Simulation summary

PBE0-D4//rev-vdW-DF2 predicts that solid Ti2(C4H10Se2)Cl8 (C4H10Se2 has SMILES CC[Se][Se]CC) (crystallizing as discrete molecules in P3121, with Z = 3 for the primitive cell) (remark: the same calculation in rev-vdW-DF2 missed its lab check on differences between like compounds) has a static energy of sublimation ΔE_sub, phonons and molecular vibrations excluded of 128.6 kJ/mol, an enthalpy change on sublimation at 298 K of 124.4 kJ/mol and a DFT-D4 dispersion term in the electronic sublimation energy of 128.2 kJ/mol. PBE0-D4//rev-vdW-DF2 gives solid Sn(C17H31N2)Cl (C17H31N2 has SMILES CCCCC(=NC1CCCCC1)[N-]C1CCCCC1) (molecular crystal, space group Cmc21, 2 formula units per primitive cell) (remark: the same calculation in rev-vdW-DF2 missed its lab check on differences between like compounds) a static energy of sublimation ΔE_sub, phonons and molecular vibrations excluded of 125.3 kJ/mol, a sublimation enthalpy at 298 K from the static energy with a −2RT correction of 120.4 kJ/mol and a DFT-D4 dispersion term in the electronic sublimation energy of 138.0 kJ/mol. r2SCAN+rVV10//rev-vdW-DF2 gives the sublimation 1/2 Al2(C2H6NO)2(Et)4(s) → AlC6H16NO(g) (C2H6NO has SMILES NCC[O-]) (molecular solid, P21/c, 2 f.u. per primitive cell) (remark: the same calculation in rev-vdW-DF2 missed its lab check on differences between like compounds) a static energy of sublimation ΔE_sub, phonons and molecular vibrations excluded of 164.3 kJ/mol and an enthalpy change on sublimation at 298 K of 159.0 kJ/mol. PBE0-D4//rev-vdW-DF2 predicts that the sublimation of 2 HfI4(s) to Hf2I8(g) (one-dimensional polymer, space group C2/c, primitive-cell Z = 4) (remark: the same calculation in rev-vdW-DF2 missed its lab check on differences between like compounds) has a static energy of sublimation ΔE_sub, phonons and molecular vibrations excluded of 228.3 kJ/mol and an enthalpy change on sublimation at 298 K of 223.5 kJ/mol. PBE0-D4//rev-vdW-DF2 predicts that solid Ti(C5H4tBu)2Cl2 (molecular crystal, space group P21, 2 formula units per primitive cell) (remark: the same calculation in rev-vdW-DF2 missed its lab check on differences between like compounds) has a static energy of sublimation ΔE_sub, phonons and molecular vibrations excluded of 124.4 kJ/mol, a sublimation enthalpy at 298 K from the static energy with a −2RT correction of 119.5 kJ/mol and a DFT-D4 dispersion term in the electronic sublimation energy of 118.4 kJ/mol. r2SCAN+rVV10//rev-vdW-DF2 predicts that the sublimation Ga2(tBu)4(CH5N2)2(s) → Ga2(tBu)4(CH5N2)2(g) (CH5N2 has SMILES CN[NH-]) (molecular solid, P21/c, 4 f.u. per primitive cell) (remark: the same calculation in rev-vdW-DF2 missed its lab check on differences between like compounds) has a static energy of sublimation ΔE_sub, phonons and molecular vibrations excluded of 148.9 kJ/mol and a sublimation enthalpy at 298 K from the static energy with a −2RT correction of 144.0 kJ/mol. rev-vdW-DF2 gives the sublimation of 2 CdI2(s) to Cd2I4(g) (layered structure, space group P-3m1, 1 formula unit per primitive cell) (remark: this method missed its lab check on differences between like compounds; this functional's sublimation energies depend on the pseudopotentials) a static energy of sublimation ΔE_sub, phonons and molecular vibrations excluded of 201.3 kJ/mol and an enthalpy change on sublimation at 298 K of 196.5 kJ/mol. rev-vdW-DF2 gives the sublimation 1/2 Al2(tBu)2(NEtMe)2Cl2(s) → AlC7ClH17N(g) (molecular solid, P-421c, 4 f.u. per primitive cell) (remark: this method missed its lab check on differences between like compounds; this functional's sublimation energies depend on the pseudopotentials) a static energy of sublimation ΔE_sub, phonons and molecular vibrations excluded of 182.0 kJ/mol and a sublimation enthalpy at 298 K from the static energy with a −2RT correction of 177.1 kJ/mol. r2SCAN-D4//rev-vdW-DF2 predicts that solid Cu(C7H10)(tfac) (C7H10 has SMILES C=C(C)C#CCC) (molecular solid, P-1, 2 f.u. per primitive cell) (remark: the same calculation in rev-vdW-DF2 missed its lab check on differences between like compounds) has a static energy of sublimation ΔE_sub, phonons and molecular vibrations excluded of 117.0 kJ/mol, an enthalpy change on sublimation at 298 K of 112.3 kJ/mol and a DFT-D4 dispersion term in the electronic sublimation energy of 65.3 kJ/mol. rev-vdW-DF2 gives solid Zr(C7H14NO)4 (C7H14NO has SMILES CC(C)N=C([O-])C(C)C) (molecular solid, P-1, 4 f.u. per primitive cell) (remark: this method missed its lab check on differences between like compounds; this functional's sublimation energies depend on the pseudopotentials) a static energy of sublimation ΔE_sub, phonons and molecular vibrations excluded of 158.7 kJ/mol, a sublimation enthalpy at 298 K from the static energy with a −2RT correction of 153.8 kJ/mol, an intermolecular cohesive energy (molecules fixed in their crystal conformation) of 172.8 kJ/mol and a molecular relaxation energy (gas-phase minimum minus isolated molecule at its crystal geometry) of -14.1 kJ/mol. rev-vdW-DF2 gives solid Ir(C6H10)(C5H5) (C6H10 has SMILES C=CCCC=C) (molecular crystal, space group Pc, 2 formula units per primitive cell, hypothetical packing copied from the Co analogue, an ordered model of a disordered crystal) (remark: this method missed its lab check on differences between like compounds; this functional's sublimation energies depend on the pseudopotentials) a static energy of sublimation ΔE_sub, phonons and molecular vibrations excluded of 91.1 kJ/mol, a sublimation enthalpy at 298 K from the static energy with a −2RT correction of 86.2 kJ/mol, an intermolecular cohesive energy (molecules fixed in their crystal conformation) of 92.9 kJ/mol and a molecular relaxation energy (gas-phase minimum minus isolated molecule at its crystal geometry) of -1.8 kJ/mol. r2SCAN-D4//rev-vdW-DF2 predicts that solid Ru(C12H27P)2(C3H5O3)2(CO)2 (C12H27P has SMILES CCCCP(CCCC)CCCC, C3H5O3 has SMILES COCC(=O)[O-]) (molecular solid, C2/c, 2 f.u. per primitive cell) (remark: the same calculation in rev-vdW-DF2 missed its lab check on differences between like compounds) has a static energy of sublimation ΔE_sub, phonons and molecular vibrations excluded of 199.5 kJ/mol, a sublimation enthalpy at 298 K from the static energy with a −2RT correction of 194.5 kJ/mol and a DFT-D4 dispersion term in the electronic sublimation energy of 126.2 kJ/mol. PBE0-D4//rev-vdW-DF2 predicts that the sublimation of 2 CrO2F2(s) to Cr2F4O4(g) (layered solid with P21/c symmetry and 4 formula units per primitive unit cell) (remark: the same calculation in rev-vdW-DF2 missed its lab check on differences between like compounds; the volume may be wrong, to judge by measurements; the crystal's bond lengths may be wrong, to judge by measurements) has a static energy of sublimation ΔE_sub, phonons and molecular vibrations excluded of 114.2 kJ/mol and an enthalpy change on sublimation at 298 K of 108.3 kJ/mol. rev-vdW-DF2 gives solid Mo(C12H21N2)2(NtBu)O (C12H21N2 has SMILES Cc1c(C(C)(C)C)n[n-]c1C(C)(C)C) (molecular solid, P-1, 4 f.u. per primitive cell) (remark: this method missed its lab check on differences between like compounds; this functional's sublimation energies depend on the pseudopotentials) a static energy of sublimation ΔE_sub, phonons and molecular vibrations excluded of 165.2 kJ/mol, a sublimation enthalpy at 298 K from the static energy with a −2RT correction of 160.2 kJ/mol, an intermolecular cohesive energy (molecules fixed in their crystal conformation) of 174.2 kJ/mol and a molecular relaxation energy (gas-phase minimum minus isolated molecule at its crystal geometry) of -9.0 kJ/mol. r2SCAN-D4//rev-vdW-DF2 predicts that solid Ru(C12H12) (C12H12 has SMILES c1c[cH-]c(CCc2ccc[cH-]2)c1) (molecular crystal, space group Pbca, 8 formula units per primitive cell, hypothetical packing copied from the Fe analogue) (remark: the same calculation in rev-vdW-DF2 missed its lab check on differences between like compounds) has a static energy of sublimation ΔE_sub, phonons and molecular vibrations excluded of 84.8 kJ/mol, a sublimation enthalpy at 298 K from the static energy with a −2RT correction of 79.8 kJ/mol and a DFT-D4 dispersion term in the electronic sublimation energy of 53.0 kJ/mol. rev-vdW-DF2 predicts that solid Ga(C9H19N2)2Cl (C9H19N2 has SMILES CCC(=NC(C)C)[N-]C(C)C) (molecular solid in C2/c, primitive cell of 2 formula units, assumed to pack like the corresponding aluminum compound) (remark: this method missed its lab check on differences between like compounds; this functional's sublimation energies depend on the pseudopotentials) has a static energy of sublimation ΔE_sub, phonons and molecular vibrations excluded of 134.0 kJ/mol, a sublimation enthalpy at 298 K from the static energy with a −2RT correction of 129.0 kJ/mol, an intermolecular cohesive energy (molecules fixed in their crystal conformation) of 138.9 kJ/mol and a molecular relaxation energy (gas-phase minimum minus isolated molecule at its crystal geometry) of -4.9 kJ/mol. rev-vdW-DF2 predicts that solid In(C7H14NOS)3 (C7H14NOS has SMILES CC(C)N(C(=O)[S-])C(C)C) (molecular solid, P-1, 2 f.u. per primitive cell) (remark: this method missed its lab check on differences between like compounds; this functional's sublimation energies depend on the pseudopotentials) has a static energy of sublimation ΔE_sub, phonons and molecular vibrations excluded of 194.1 kJ/mol, an enthalpy change on sublimation at 298 K of 190.7 kJ/mol, an intermolecular cohesive energy (molecules fixed in their crystal conformation) of 208.7 kJ/mol and a molecular relaxation energy (gas-phase minimum minus isolated molecule at its crystal geometry) of -14.6 kJ/mol. r2SCAN-D4//rev-vdW-DF2 predicts that the sublimation Mo2(iPr-amd)2(OAc)2(s) → Mo2(iPr-amd)2(OAc)2(g) (molecular solid crystallizing in P-1, primitive cell containing 1 formula unit) (remark: the same calculation in rev-vdW-DF2 missed its lab check on differences between like compounds) has a static energy of sublimation ΔE_sub, phonons and molecular vibrations excluded of 157.3 kJ/mol, a sublimation enthalpy at 298 K from the static energy with a −2RT correction of 152.4 kJ/mol and a DFT-D4 dispersion term in the electronic sublimation energy of 108.6 kJ/mol. r2SCAN-D4//rev-vdW-DF2 gives the sublimation of 2 InBr3(s) to In2Br6(g) (layered solid with C2/m symmetry and 2 formula units per primitive unit cell) (remark: the same calculation in rev-vdW-DF2 missed its lab check on differences between like compounds; the volume may be wrong, to judge by measurements) a static energy of sublimation ΔE_sub, phonons and molecular vibrations excluded of 166.9 kJ/mol and an enthalpy change on sublimation at 298 K of 162.1 kJ/mol. r2SCAN+rVV10//rev-vdW-DF2 gives Ti(C5H5)2Cl2 in the solid state (molecular solid in P-1, primitive cell of 4 formula units, assumed to pack like the corresponding zirconium compound) (remark: the same calculation in rev-vdW-DF2 missed its lab check on differences between like compounds) a static energy of sublimation ΔE_sub, phonons and molecular vibrations excluded of 120.5 kJ/mol and an enthalpy change on sublimation at 298 K of 115.4 kJ/mol. PBE0-D4//rev-vdW-DF2 gives the sublimation Cu2(C9H18N2)2(OtBu)2(s) → Cu2(C9H18N2)2(OtBu)2(g) (C9H18N2 has SMILES CC(C)N1[C-]=[N+](C(C)C)CC1) (molecular crystal, space group P21/c, 2 formula units per primitive cell) (remark: the same calculation in rev-vdW-DF2 missed its lab check on differences between like compounds) a static energy of sublimation ΔE_sub, phonons and molecular vibrations excluded of 157.2 kJ/mol, a sublimation enthalpy at 298 K from the static energy with a −2RT correction of 152.2 kJ/mol and a DFT-D4 dispersion term in the electronic sublimation energy of 174.2 kJ/mol. r2SCAN+rVV10//rev-vdW-DF2 gives solid Ga(hmds)2(C7H13N)H (C7H13N has SMILES C1CN2CCC1CC2) (molecular solid, P-1, 2 f.u. per primitive cell) (remark: the same calculation in rev-vdW-DF2 missed its lab check on differences between like compounds) a static energy of sublimation ΔE_sub, phonons and molecular vibrations excluded of 146.9 kJ/mol and a sublimation enthalpy at 298 K from the static energy with a −2RT correction of 141.9 kJ/mol. r2SCAN+rVV10//rev-vdW-DF2 gives solid Pb(Me)4 (molecular crystal, space group Pa-3, 8 formula units per primitive cell) (remark: the same calculation in rev-vdW-DF2 missed its lab check on differences between like compounds; the crystal has an imaginary mode) a static energy of sublimation ΔE_sub, phonons and molecular vibrations excluded of 57.7 kJ/mol and an enthalpy change on sublimation at 298 K of 50.2 kJ/mol. rev-vdW-DF2 predicts that solid Ti(C11H21Si2)(C5H4SiMe3)Cl2 (C11H21Si2 has SMILES C[Si](C)(C)c1cc[c-]([Si](C)(C)C)c1, C5H4SiMe3 has SMILES C[Si](C)(C)c1cc[cH-]c1) (molecular solid, P21/c, 4 f.u. per primitive cell) (remark: this method missed its lab check on differences between like compounds; this functional's sublimation energies depend on the pseudopotentials) has a static energy of sublimation ΔE_sub, phonons and molecular vibrations excluded of 155.6 kJ/mol, a sublimation enthalpy at 298 K from the static energy with a −2RT correction of 150.6 kJ/mol, an intermolecular cohesive energy (molecules fixed in their crystal conformation) of 166.6 kJ/mol and a molecular relaxation energy (gas-phase minimum minus isolated molecule at its crystal geometry) of -11.0 kJ/mol. PBE0-D4//rev-vdW-DF2 predicts that solid Ru(C8H10O)(acac)2 (C8H10O has SMILES C1=CC2CC=CC(C1)O2) (molecular solid, P-1, 2 f.u. per primitive cell) (remark: the same calculation in rev-vdW-DF2 missed its lab check on differences between like compounds) has a static energy of sublimation ΔE_sub, phonons and molecular vibrations excluded of 124.2 kJ/mol, a sublimation enthalpy at 298 K from the static energy with a −2RT correction of 119.2 kJ/mol and a DFT-D4 dispersion term in the electronic sublimation energy of 139.6 kJ/mol. PBE0-D4//rev-vdW-DF2 predicts that the sublimation reaction 1/2 Ga2Cl4H2(s) = GaCl2H(g) (molecular solid, C2/c, 2 f.u. per primitive cell) (remark: the same calculation in rev-vdW-DF2 missed its lab check on differences between like compounds) has a static energy of sublimation ΔE_sub, phonons and molecular vibrations excluded of 101.0 kJ/mol and an enthalpy change on sublimation at 298 K of 95.6 kJ/mol. r2SCAN-D4//rev-vdW-DF2 predicts that solid Sn(C7H5O2)(Me)3 (C7H5O2 has SMILES O=c1cccccc1[O-]) (molecular solid, P21/c, 4 f.u. per primitive cell) (remark: the same calculation in rev-vdW-DF2 missed its lab check on differences between like compounds) has a static energy of sublimation ΔE_sub, phonons and molecular vibrations excluded of 97.4 kJ/mol, a sublimation enthalpy at 298 K from the static energy with a −2RT correction of 92.5 kJ/mol and a DFT-D4 dispersion term in the electronic sublimation energy of 58.5 kJ/mol. PBE0-D4//rev-vdW-DF2 gives the sublimation Zn2(C6H12NS2)4(s) → Zn2(C6H12NS2)4(g) (C6H12NS2 has SMILES CCN(C(=S)[S-])C(C)C) (molecular solid, P21/c, 2 f.u. per primitive cell) (remark: the same calculation in rev-vdW-DF2 missed its lab check on differences between like compounds) a static energy of sublimation ΔE_sub, phonons and molecular vibrations excluded of 223.4 kJ/mol, an enthalpy change on sublimation at 298 K of 221.7 kJ/mol and a DFT-D4 dispersion term in the electronic sublimation energy of 229.5 kJ/mol. PBE0-D4//rev-vdW-DF2 predicts that solid Hf(C11H19O2)4 (C11H19O2 has SMILES CC(C)C(=O)C=C([O-])CC(C)(C)C) (molecular solid, C2/c, 2 f.u. per primitive cell) (remark: the same calculation in rev-vdW-DF2 missed its lab check on differences between like compounds) has a static energy of sublimation ΔE_sub, phonons and molecular vibrations excluded of 160.9 kJ/mol, an enthalpy change on sublimation at 298 K of 158.7 kJ/mol and a DFT-D4 dispersion term in the electronic sublimation energy of 199.8 kJ/mol. r2SCAN-D4//rev-vdW-DF2 predicts that solid W(C5H12N2S)(CO)5 (C5H12N2S has SMILES CN(C)C(=S)N(C)C) (molecular crystal, space group P21/c, 4 formula units per primitive cell) (remark: the same calculation in rev-vdW-DF2 missed its lab check on differences between like compounds) has a static energy of sublimation ΔE_sub, phonons and molecular vibrations excluded of 128.2 kJ/mol, an enthalpy change on sublimation at 298 K of 122.8 kJ/mol and a DFT-D4 dispersion term in the electronic sublimation energy of 67.7 kJ/mol. rev-vdW-DF2 predicts that solid Ga(C8H14NO)Cl2 (C8H14NO has SMILES CC([O-])=CC(C)=NC(C)C) (molecular solid, P21/c, 4 f.u. per primitive cell) (remark: this method missed its lab check on differences between like compounds; this functional's sublimation energies depend on the pseudopotentials) has a static energy of sublimation ΔE_sub, phonons and molecular vibrations excluded of 117.8 kJ/mol, a sublimation enthalpy at 298 K from the static energy with a −2RT correction of 112.9 kJ/mol, an intermolecular cohesive energy (molecules fixed in their crystal conformation) of 122.9 kJ/mol and a molecular relaxation energy (gas-phase minimum minus isolated molecule at its crystal geometry) of -5.1 kJ/mol. r2SCAN-D4//rev-vdW-DF2 predicts that solid W(C11H11)(allyl)(CO)2 (C11H11 has SMILES Cc1ccc(C)[c-]2cccc12) (molecular crystal, space group P21/c, 4 formula units per primitive cell, hypothetical packing copied from the Mo analogue) (remark: the same calculation in rev-vdW-DF2 missed its lab check on differences between like compounds) has a static energy of sublimation ΔE_sub, phonons and molecular vibrations excluded of 112.9 kJ/mol, a sublimation enthalpy at 298 K from the static energy with a −2RT correction of 108.0 kJ/mol and a DFT-D4 dispersion term in the electronic sublimation energy of 67.7 kJ/mol.